[DFT-r2SCAN] CrPt6Au (P4/mmm), spins ferromagnetic: lattice constant a = 3.932 Å, c-axis lattice parameter = 7.926 Å, crystallographic density Dx = 19.24 g/cc, average nearest-neighbor distance = 2.740 Å
[HSE06+D3] Mg2Al2Se5 (P-3m1), at 1 GPa: theoretical energy band gap = 2.3 eV
[DFT-HSE06] MgBeZn2S4 (I-42m): E_f = -1.1 eV/atom
[SevenNet-0 (machine-learned potential)] Ag2HgSnSe4 (Pmn21): E_f = -0.3 eV/atom